Calculated properties

## Y6RuGa2 (No. 189), (10-10) surface, d_slab = 20.0 Å
DFT-HSE06 results
remark: doubtful: it includes the strain energy of another functional's geometry
surface formation energy: 1.07 J/m2

## Pt2Cu (Cmcm), (001) surface, 9.7 Å film
DFT-r2SCAN results
surface formation energy: 2.09 J/m2

## MgSc3Ru2 (No. 123), (110) surface, d_slab = 6.8 Å
PET-MAD-S 1.6 (machine-learned potential) results
surface formation energy: 1.72 J/m2

## Sr2FeTaO6 (P21/c), (010) surface, 8.4 Å film
DFT-HSE06 results
remark: not the ground state
surface formation energy: 1.24 J/m2

## Ga2Al2NP3 (No. 160), (11-20) surface, d_slab = 5.5 Å
r2SCAN+D3(BJ) results
surface formation energy: 0.96 J/m2

## PbCd4Te5 (Imm2), (100) surface, 4.6 Å film
vdW-DF3-opt2 results
remark: doubtful: it includes the strain energy of another functional's geometry
surface formation energy: 0.27 J/m2

## CaMgAl (No. 189), (10-10) surface, d_slab = 6.8 Å
WC results
remark: doubtful: it includes the strain energy of another functional's geometry
surface formation energy: 1.03 J/m2

## Mg2C (Fm-3m), (111) surface, 9.4 Å film
DFT-r2SCAN results
surface formation energy: 0.97 J/m2

## Rh2NiGe (Fm-3m), (110) surface, 6.2 Å film
DFT-HSE06 results
remark: doubtful: it includes the strain energy of another functional's geometry
surface formation energy: 1.14 J/m2

## SrPdIn (P-62m), (10-10) surface, 13.0 Å film
DFT-HSE06 results
remark: doubtful: it includes the strain energy of another functional's geometry
surface formation energy: 0.74 J/m2

## Sr2CdSb2 (No. 36), (100) surface, d_slab = 9.5 Å
r2SCAN+SOC results
remark: doubtful: it includes the strain energy of another functional's geometry
surface formation energy: 0.76 J/m2

## Ti3CuAl2 (No. 10), (001) surface, d_slab = 6.8 Å
EAM (force field) results
surface formation energy: 1.26 J/m2

## Nb2Co3Sn (P63/mmc), (10-10) surface, 8.6 Å film
DFT-r2SCAN results
surface formation energy: 2.63 J/m2

## Ba2PbF6 (No. 71), (001) surface, d_slab = 6.4 Å
vdW-DF results
remark: doubtful: it includes the strain energy of another functional's geometry
surface formation energy: 0.64 J/m2

## Cd3Hg2S2Te3 (No. 160), (11-20) surface, d_slab = 6.6 Å
PET-OMat-S (machine-learned potential) results
surface formation energy: 0.16 J/m2

## Sc3CuO (No. 63), (110) surface, d_slab = 9.4 Å
DFT-HSE06 results
remark: doubtful: it includes the strain energy of another functional's geometry
surface formation energy: 1.43 J/m2

## IrSbS (No. 29), (100) surface, d_slab = 6.0 Å
DFT-r2SCAN results
surface formation energy: 1.16 J/m2

## Au4CuGa (No. 65), (010) surface, d_slab = 5.4 Å
vdW-DF3-opt2 results
remark: doubtful: it includes the strain energy of another functional's geometry
surface formation energy: 1.07 J/m2

## Mg4Pt2Ag (No. 166), (10-11) surface, d_slab = 11.5 Å
DFT-PBEsol results
surface formation energy: 1.31 J/m2

## FeCo3Ni4 (R3m), (11-20) surface, 4.9 Å film
MEAM (force field) results
surface formation energy: 2.06 J/m2

## Rh2AsSb (No. 14), (001) surface, d_slab = 8.7 Å
r2SCAN+SOC results
remark: doubtful: it includes the strain energy of another functional's geometry
surface formation energy: 1.49 J/m2

## Rb2WF4Cl2 (No. 12), (010) surface, d_slab = 6.2 Å
DFT-PBEsol results
surface formation energy: 0.27 J/m2

## Ca2AgIn (No. 51), (100) surface, d_slab = 10.5 Å
SevenNet-0 (machine-learned potential) results
surface formation energy: 0.40 J/m2

## rock-salt LiI, (110) surface, d_slab = 6.3 Å
DFT-r2SCAN results
surface formation energy: 0.26 J/m2